am-InGaZnO₄, In atom (bonded to 6 O; 2.83 Å from the defect) at interstitial H (charge -1; as a hydroxyl; nearest metals Zn at 2.5 Å, Zn at 2.6 Å, In at 2.6 Å, In at 2.8 Å and Ga at 2.9 Å); r2SCAN (remark: not checked against measurements; a learned potential made the glass; metals trap two of the electrons, and in HSE06 such forms are almost never as stable as charge +1; includes a lasting rearrangement of the glass; without the cell's charged background, about 0.2 eV higher per unit of positive charge; with the core hole its sign may differ); initial-state In 1s binding-energy shift (relative to its element's mean in the defect-free film): -0.35 eV; initial-state In 1s binding-energy shift (relative to the same atom without the defect): -0.04 eV